spinel CdIn2O4
functional: AM05
mean electron effective mass: 0.14 m_e

TaNbW2 [C2/m], C2/m order with 67% unlike pairs
functional: DFT (LDA)
remark: doubtful: it includes the strain energy of another functional's geometry
formation energy: -0.1 eV/atom

Co1 Ir2 Si6 [P-3m1, No. 164], under uniaxial strain of +1% in the [1-100] direction
functional: vdW-DF
theoretical band gap: 0.0 eV

Hf1 O2 [C2/m, No. 12]
functional: SCAN
remark: doubtful: it includes the strain energy of another functional's geometry
formation energy: -3.8 eV/atom
observed: Hf1 O2 (phase not stated): formation enthalpy = -1113.5 kJ/mol, or -3.8469 eV/atom (298 K)

Ag1 Au1 Mg2 [P4/mmm, No. 123]
functional: DFT-PBEsol
formation energy: -0.4 eV/atom

Ba2LuMn4O8 [Cmmm]
functional: PBE+U
theoretical gap between filled and empty bands at the mesh's k-points, which can be wider than the band gap (0 if under 0.1 eV): 0.00 eV

Ca4ZnO5 [I4/mmm]
functional: rigid-ion Morse (force field)
volume: 13 Å³/atom

N3 Ta1 W2 [Immm, No. 71]
functional: DFT-PBEsol
volume: 10 Å³/atom

O8 P4 Zr7 [P-1, No. 2], uniaxially strained by +1.5% along [010], zero transverse strain
functional: SevenNet-0 (machine-learned potential)
energy relative to the unstrained cell: 1.139 meV/atom
uniaxial stress, positive in tension: 1.445 GPa

ordered Ta0.5Nb0.5O2 [P2_1/c, No. 14], (100) plane strained biaxially by +3.6%
functional: DFT (r2SCAN)
remark: doubtful
energy relative to the unstrained cell: 38.88 meV/atom

delafossite CuInO2 [R-3m], +2.25% biaxial strain in the (0001) plane, other dimensions held
functional: DFT-PBE
mean distance to the nearest neighbour: 1.955 Å
shortest distance from O to its first shell of neighbours: 1.858 Å
longest distance from O to its first shell of neighbours: 1.858 Å

O8 Ti2 V1 W1 [C2/m, No. 12], +1% biaxial strain parallel to (010), zero out-of-plane strain
functional: DFT-PBE
net magnetic moment: 0.2 μB/atom

In2 O7 Si2 [C2/m, No. 12], (001) plane strained biaxially by +2%
functional: mBJ
remark: doubtful
hole mass (harmonic mean over directions): 2.774 m_e

Ge3 Ni2 Pt4 [Amm2, No. 38], under uniaxial strain of +0.5% in the [001] direction
functional: DFT-PBEsol
lattice constant a: 3.242 Å
lattice constant b: 11.74 Å
lattice constant c: 6.753 Å
density: 14.41 g/cm³
mean distance to the nearest neighbour: 2.450 Å
shortest distance from Ge to its first shell of neighbours: 2.374 Å

Ag1 Li1 Nb1 Zr1 [Pmm2, No. 25], (100) plane strained biaxially by +1%
functional: DFT-PBE
longest distance from Li to its first shell of neighbours: 3.265 Å
strain normal to the (100) plane: -0.596 %

ilmenite CdSnO3 [R-3, No. 148]
functional: DFT-PBE
volume: 14 Å³/atom

As1 Ga1 [Pa-3, No. 205], lattice parameters set to InAs values
functional: hybrid DFT (HSE06)
theoretical band gap: 0.0 eV
observed: unstrained As1 Ga1 (cubic, F-43m): band gap = 1.4 eV (298 K)

SnSiGe2 [Cm]
functional: PBE0
theoretical band gap: 1.3 eV

C1 Ge4 Pb2 Si3 [R3m, No. 160]
functional: DFT-PBEsol
density of states within about 0.2 eV of the Fermi level: 0.232 states/eV per atom

B2 Ga1 N2 P1 [Cm, No. 8]
functional: rVV10
formation energy: -0.4 eV/atom

Hf5CN4 [R-3m], +3% biaxial strain in the (0001) plane
functional: MACE-MPA-0 (machine-learned potential)
energy relative to the unstrained cell: 30.88 meV/atom
mean in-plane stress, positive in tension: 13.43 GPa

Mo1 S2 Se2 W1 [P3m1, No. 156]
functional: optB88-vdW
bulk modulus: 55 GPa

BiInSeTe2, sheet
functional: DFT (LDA)
theoretical band gap: 0.6 eV

2H-Si0.5Ge0.5
functional: DFT (r2SCAN)
bulk modulus: 85 GPa